DFT results

| formula | space group | system | method | remark | electron affinity χ [eV] | experiment |
|---|---|---|---|---|---|---|
| (0001) α-quartz GeO$_{2}$ surface | #154 | 5.7 Å film | PBE+D3 | - | 6.17 | - |
| (001) anatase HfO$_{2}$ surface | - | 10.6 Å film | HSE06 | - | 1.83 | HfO2 (phase not stated): electron affinity 2.7 eV |
| InP | - | (110) film, about 8 Å thick, with N for the outermost P | BLYP | - | 4.29 | - |
| ordered Mo$_{0.25}$W$_{0.75}$S$_{2}$ | - | 2D sheet | LAK | - | 3.93 | - |
| Sn2PtS3Se3 | Cm | sheet, 1 layer | r2SCAN+rVV10 | doubtful | 4.80 | - |
| CrOCl | - | neutral vacancy on the Cl sublattice in a sheet, 24-atom cell | PBEsol | doubtful | 4.89 | - |
| (11$\bar{2}$0) rosiaite-type CaSb$_{2}$O$_{6}$ surface | - | 8.0 Å film | HSE06 | - | 4.88 | - |
| (0001) h-MgO surface | - | 8.5 Å film | r²SCAN | - | 1.90 | MgO (Fm-3m): electron affinity 0.85 eV |
| (11$\bar{2}$0) CsVBr$_{3}$ surface | #194 | 7.5 Å film | SCAN | not the ground state | 2.13 | - |
| ZrS$_{2}$ | - | 2D sheet | PBE0@PBE | - | 4.52 | - |
| (010) B$_{3}$AlP$_{2}$As$_{2}$ surface | #8 | 3.4 Å film | PBEsol | - | 4.19 | - |
| (11$\bar{2}$0) ordered Mg$_{0.5}$Zn$_{0.5}$O surface | #156 | 6.5 Å film | r²SCAN | - | 3.16 | - |
| (11$\bar{2}$0) Ca$_{2}$SbCl surface | #156 | 9.2 Å film | PBEsol | - | 2.79 | - |
| (11$\bar{2}$0) ordered In$_{0.5}$Al$_{0.5}$Sb surface | #160 | 9.0 Å film | LDA | - | 4.21 | - |
| WMoSe$_{2}$STe | - | 2D sheet | r²SCAN | doubtful | 4.16 | - |
| alpha-GeTe | R3m | (11-20) surface, 16.9 Å film | HSE06@PBE | - | 3.95 | GeTe (R3m): electron affinity 4.2 eV (2e+20 carriers per cm³, from Al-Al2O3-GeTe junction, tunnelling) |
| 2H-WSSe | - | 2D sheet, 3 layers | HSE06 | doubtful | 3.27 | - |
| MgTiO$_{3}$ | - | 2D sheet | LDA | - | 2.04 | - |
| CsGaSe3 | P21/c | (010) surface, 6.4 Å film | LDA | - | 2.61 | - |
| (10$\bar{1}$0) wurtzite CdTe surface | #186 | 4.0 Å film | MS2 | - | 3.45 | CdTe (cubic, F-43m): electron affinity 4.4 eV |
| wurtzite BP | P63mc | (10-10) surface, 8.3 Å film | HSE06@PBE | - | 4.07 | - |
| (110) LuNbO$_{4}$ surface | #141 | 10.1 Å film | PBE | - | 3.54 | - |
| ilmenite-type LiTaO3 | R-3 | (0001) surface, 19.3 Å film | HSE06@PBE | - | 1.65 | - |
| AlPO4 | P21 | (001) surface, 13.4 Å film | PBEsol | - | 3.17 | - |
| TlI | - | (110) film, about 15 Å thick, with In for the outermost Tl | PBEsol | - | 4.13 | - |
| InGaS2 | R3m | sheet, 3 layers | PBEsol+D3 | doubtful | 4.16 | - |
| InTe | - | sheet | PBE | - | 3.93 | - |
| (100) Ge$_{2}$Si surface | #74 | 5.9 Å film, hydrogen-capped | LDA | - | 2.88 | - |
| (010) HfSnS$_{4}$ surface | #7 | 6.3 Å film | PBEsol | - | 5.37 | - |
| (110) CsLi$_{2}$Cl$_{3}$ surface | #63 | 21.9 Å film | PBEsol | - | 1.63 | - |
| GeSiC | Imm2 | (010) surface, 3.4 Å film | PBEsol | - | 3.69 | - |
| C | - | substitutional P in a sheet, 3.12% P | PBEsol | - | 4.29 | - |